Calculations on a Ta interstitial in 4H-silicon carbide (μi = μi(pure element) for every species) with HSE06 (remark: a lower state may be missing; a hybrid suits this metal reservoir poorly; not checked against measurements) yield a formation energy ΔEf with the Fermi level at the center of the bandgap of 9.52 eV, an equilibrium charge state for a mid-gap Fermi level of 2 e, a charge-state +4 formation energy (EF at the VB maximum) of 5.01 eV, a charge-state +3 formation energy (EF at the VB maximum) of 5.28 eV, a charge-state +2 formation energy (EF at the VB maximum) of 6.38 eV and a charge-state +1 formation energy (EF at the VB maximum) of 8.05 eV.
With rev-vdW-DF2, we obtain for C14 Zn₂Ti (remark: not checked against measurements) a Gibbs free energy of formation at 200 °C (harmonic approximation) of -0.166 eV/atom, a Gibbs free energy of formation at 300 °C (harmonic approximation) of -0.160 eV/atom and a Gibbs free energy of formation at 400 °C (harmonic approximation) of -0.154 eV/atom.
Calculations on an O atom (of a hydroxyl; neighbours Zn at 2.03 Å (which has 4 O), In at 2.19 Å (5 O), Zn at 2.42 Å (5 O); H at 0.977 Å; 0.98 Å from the defect) at interstitial H (charge +1; as a hydroxyl; nearest metals Ga at 2.3 Å, Zn at 2.5 Å, Zn at 2.5 Å, In at 2.6 Å and Zn at 2.7 Å) in am-InGaZnO₄ with r2SCAN ΔSCF (remark: a learned potential made the glass; without the cell's charged background, about 0.2 eV higher per unit of positive charge) yield an EB(O 1s) − ⟨EB(O 1s, defect-free film)⟩ of 1.42 eV.
Calculations on gaseous SnF2Cl⁻ (singlet, anion of: chlorodifluorotin) with ωB97X-D3(BJ) yield a net atomic charge of tin in the Hirshfeld scheme of 0.20 e, a Hirshfeld charge per F atom of -0.40 e and a net atomic charge of chlorine in the Hirshfeld scheme of -0.42 e.
With PBEsol on rescaled r2SCAN geometries, we obtain for a free-standing 0.65 nm diameter [100] nanowire of cobalt monosilicide (space group P2₁3) (wire stoichiometry Co₇Si₇, 14 atoms in the 1D unit cell) (remark: this method missed its lab check on elements' work functions; partly reconstructed from the ideal cut) an electron work function of 4.73 eV.
Calculations on the reaction thiophene → C4H3S* + H* (by C-H scission) on bare Cu(111) (0.88 nm² cell) with r2SCAN+rVV10 (remark: not checked against measurements) yield a reaction energy to the adsorbed products relative to the separated reactants (annealed surface) of -0.59 eV.
With ωB97M-V//ωB97X-D3(BJ), we obtain for the gas-phase ion-pair formation e⁻ + SiHCl → SiCl⁺ + H⁻ + e⁻ (remark: not checked against measurements) a thermochemical onset at 0 K of 9.50 eV.
With transition-state theory on HSE06-D3(BJ)//r2SCAN+rVV10, we obtain for the reaction Ru(tmm)(CO)3 → Ru(tmm)(CO)2* + CO (Ru(tmm)(CO)3 = tricarbonyl(trimethylenemethane)ruthenium) at a full inhibitor layer of 3-hexyne (bound by hexyne + H* → C6H11*; 2.5 per nm²), less one molecule per cell, on a-HfO₂ slab with 6.7 surface OH per nm² (1.19 nm² periodic slab, gas held at 10 Pa) (remark: not checked against measurements; one patch of a glass that a learned potential made; with estimated vibrations) an Arrhenius activation energy for reaction from the adsorbed state (250 °C) of 2.06 eV, a log10 k_fwd (k_fwd in s⁻¹, adsorbed reactant) at 250 °C of -6.6, a log10(k_−1/s⁻¹) for the reverse step at 250 °C of 11.7 and a decadic logarithm of the reaction probability per incident molecule at 250 °C of -16.6.